Computed values

1. bare rutile GeO₂(110), ordered monolayer of the thiol C6H6S (R-SH → RS* + H*, R = phenyl, H* on a surface anion): rev-vdW-DF2 (remark: not checked against measurements; sensitive to the slab's thickness; a small difference, which magnifies errors) energy change per molecule added on taking the packing density from 2.80 to 3.74 per nm² (negative if energy is released) -0.1 eV
2. hydroxylated α-Al₂O₃(0001) slab with 15.3 bridging OH per nm² of surface, ordered monolayer of the aminosilane C10H12F5NSi (O-H* + R-SiMe2(NMe2) → O-SiMe2R* + HNMe2, R = pentafluorophenyl): r2SCAN+rVV10 on rev-vdW-DF2 geometries (remark: not checked against measurements; a small difference, which magnifies errors) energy change per molecule added on taking the packing density from 2.04 to 2.56 per nm² (negative if energy is released) 0.9 eV